{"formula": "amorphous Ta95Y5 oxide", "xc": "DFT (r2SCAN)", "remark": "a learned potential made the glass", "dielectric constant κ (static)": 20.0}
{"formula": "48.6ZnO–40.9SnO2–10.5In2O3 glass (mol%)", "xc": "DFT (r2SCAN)", "remark": "a learned potential made the glass", "dielectric constant κ (static)": 15.3}
{"formula": "amorphous Ti40Al33Hf27 oxide", "xc": "DFT (r2SCAN)", "remark": "a learned potential made the glass", "dielectric constant κ (static)": 17.5}
{"formula": "Si0.83Zr0.17O0.27N1.153 glass", "xc": "DFT (r2SCAN)", "remark": "a learned potential made the glass", "dielectric constant κ (static)": 9.98}
{"formula": "80La2O3–20Al2O3 glass (mol%)", "xc": "DFT (r2SCAN)", "remark": "a learned potential made the glass", "dielectric constant κ (static)": 23.3}
{"formula": "Al0.38Hf0.33Si0.29O1.362N0.299 glass", "xc": "DFT (r2SCAN)", "remark": "a learned potential made the glass", "dielectric constant κ (static)": 11.1}
{"formula": "Ge23As7Se39S31 glass", "xc": "DFT (r2SCAN)", "remark": "a learned potential made the glass", "dielectric constant κ (static)": 7.25}
{"formula": "41.8Al2O3–38.3GeO2–19.9SiO2 glass (mol%)", "xc": "DFT (r2SCAN)", "remark": "a learned potential made the glass", "dielectric constant κ (static)": 8.62}
{"formula": "Si0.66Al0.34O0.563N0.845 glass", "xc": "DFT (r2SCAN)", "remark": "a learned potential made the glass", "dielectric constant κ (static)": 8.04}
{"formula": "As32Ge25Se43 glass", "xc": "DFT (r2SCAN)", "remark": "a learned potential made the glass", "dielectric constant κ (static)": 11.8}
{"formula": "42.9Al2O3–30SrO–27.1HfO2 glass (mol%)", "xc": "DFT (r2SCAN)", "remark": "a learned potential made the glass", "dielectric constant κ (static)": 11.0}
{"formula": "Ca0.35Al0.33Si0.32O0.99N0.33 glass", "xc": "DFT (r2SCAN)", "remark": "a learned potential made the glass", "dielectric constant κ (static)": 9.83}
{"formula": "amorphous Sb19Si18Te63", "xc": "DFT (r2SCAN)", "remark": "a learned potential made the glass", "dielectric constant κ (static)": 19.9}
{"formula": "amorphous Hf47Zr28Ta13Al12 oxide", "xc": "DFT (r2SCAN)", "remark": "a learned potential made the glass", "dielectric constant κ (static)": 18.5}
{"formula": "57In2O3–43Ga2O3 glass (mol%)", "xc": "DFT (r2SCAN)", "remark": "a learned potential made the glass", "dielectric constant κ (static)": 13.6}
{"formula": "84.4SnO2–15.6Al2O3 glass (mol%)", "xc": "DFT (r2SCAN)", "remark": "a learned potential made the glass", "dielectric constant κ (static)": 13.2}
{"formula": "amorphous Sn41Ga27In18Al14 oxide", "xc": "DFT (r2SCAN)", "remark": "a learned potential made the glass", "dielectric constant κ (static)": 13.6}
{"formula": "Si0.93Al0.07O1.108N0.571 glass", "xc": "DFT (r2SCAN)", "remark": "a learned potential made the glass", "dielectric constant κ (static)": 5.49}
{"formula": "amorphous Sb31As18Ge10S41", "xc": "DFT (r2SCAN)", "remark": "a learned potential made the glass", "dielectric constant κ (static)": 16.8}
{"formula": "amorphous Si65P23Al12 oxide", "xc": "DFT (r2SCAN)", "remark": "a learned potential made the glass", "dielectric constant κ (static)": 4.19}
{"formula": "69.3SiO2–30.7Al2O3 glass (mol%)", "xc": "DFT (r2SCAN)", "remark": "a learned potential made the glass", "dielectric constant κ (static)": 5.47}
{"formula": "Ge40Te42Se18 glass", "xc": "DFT (r2SCAN)", "remark": "a learned potential made the glass", "dielectric constant κ (static)": 22.7}
{"formula": "amorphous Si50Se50", "xc": "DFT (r2SCAN)", "remark": "a learned potential made the glass", "dielectric constant κ (static)": 8.25}
{"formula": "amorphous Sn48Ga35In17 oxide", "xc": "DFT (r2SCAN)", "remark": "a learned potential made the glass", "dielectric constant κ (static)": 14.0}